First-principles data

1. hexagonal La5RuPb3 [#193]: r²SCAN formation energy -0.68 eV per atom